First-principles data

DFT (PBEsol) predicts that NaGeO (I4/mmm) has a D(E) averaged from about 0.2 eV below to about 0.2 eV above EF of 0.240 states/eV per atom.
TPSS predicts that CoFeSi (P63/mmc) has a D(E) averaged from about 0.2 eV below to about 0.2 eV above EF of 0.943 states/eV per atom, a degree of spin polarisation around EF of -46.10 % and a maximum site-projected spin moment of 2.092 Bohr magnetons.
HSE06 hybrid DFT gives L10 RhV (-1% uniaxial strain along [100]) a D(E) averaged from about 0.2 eV below to about 0.2 eV above EF of 0.771 states/eV per atom, an average electron speed at the Fermi level of 6.055 10⁵ m/s, a strain energy per atom of 1.629 meV atom⁻¹ and an applied uniaxial stress (σ > 0 for tension) of -4.179 GPa.
EV93 gives C3Ge3Si2 (R3m) a D(E) averaged from about 0.2 eV below to about 0.2 eV above EF of 0.163 states/eV per atom.
HSE06 hybrid DFT gives WC-type molybdenum monocarbide (+1.5% biaxial strain in the (0001) plane, other dimensions held) a D(E) averaged from about 0.2 eV below to about 0.2 eV above EF of 0.165 states/eV per atom and an average electron speed at the Fermi level of 6.096 10⁵ m/s.
WC gives InPt2 (P63/mmc) (at 15 GPa) a D(E) averaged from about 0.2 eV below to about 0.2 eV above EF of 0.295 states/eV per atom.
DFT (PBEsol) gives GaBi (gallium bismide) (I4/m) (on the lattice of InBi) a D(E) averaged from about 0.2 eV below to about 0.2 eV above EF of 0.447 states/eV per atom.
WC gives HgTe (mercuric telluride) (P6422) a D(E) averaged from about 0.2 eV below to about 0.2 eV above EF of 0.047 states/eV per atom.
r2SCAN meta-GGA gives BaLiSi (P63/mmc) (on the lattice of BaZnSi) a D(E) averaged from about 0.2 eV below to about 0.2 eV above EF of 0.826 states/eV per atom.
r2SCAN meta-GGA predicts that Hf4N3 (C2/m) has a D(E) averaged from about 0.2 eV below to about 0.2 eV above EF of 0.344 states/eV per atom, a VRH shear modulus G of 126.7 GPa, a Young's modulus (Voigt–Reuss–Hill average) of 321.7 GPa, a Poisson's ratio (Hill) of 0.269, a longitudinal sound velocity vl (polycrystalline) of 5.437 km s⁻¹ and a S-wave velocity of the polycrystalline material of 3.055 km s⁻¹.
DFT (PBEsol) gives L12 PtFe3 (+3% uniaxial strain along [110]) (remark: doubtful: the cells may differ in a second way, such as a distortion that only some of them made, so their differences needn't come from the stated change) a D(E) averaged from about 0.2 eV below to about 0.2 eV above EF of 1.059 states/eV per atom.
MS-PBEl predicts that Mo2TiHfN2 (Pm) has a D(E) averaged from about 0.2 eV below to about 0.2 eV above EF of 0.430 states/eV per atom.
BEEF-vdW gives Al4Sb3Se (Cmmm) a D(E) averaged from about 0.2 eV below to about 0.2 eV above EF of 0.427 states/eV per atom.
GFN1-xTB (tight binding) predicts that SiC (P-4m2) has a D(E) averaged from about 0.2 eV below to about 0.2 eV above EF of 0.344 states/eV per atom.
DFT-LDA predicts that La3PdNi2 (P4/mmm) has a D(E) averaged from about 0.2 eV below to about 0.2 eV above EF of 0.929 states/eV per atom.
MS2 gives InRhRuTi (F-43m) a D(E) averaged from about 0.2 eV below to about 0.2 eV above EF of 0.136 states/eV per atom.